r2SCAN+D3(BJ) gives InGaSe<sub>2</sub>Te (space group R3m, No. 160) (same cell size and shape as BiGaSe<sub>2</sub>Te) a DOS(E<sub>F</sub>) of 0.281 states/eV per atom.